DFT results

With optPBE-vdW, we obtain for Ba2LuO6P [Fm-3m] (+0.8% (001) biaxial strain) an energy difference ΔE with respect to the unstrained lattice of 1.297 meV per atom and an average in-plane normal stress (+ tensile, − compressive) of 2.206 GPa.
Calculations on bcc Li (uniaxial strain ε = -2.4% along [001]) with PET-OMAD-S (machine-learned potential) yield an energy difference ΔE with respect to the unstrained lattice of -0.004 meV per atom and an applied uniaxial stress (σ > 0 for tension) of -0.033 GPa.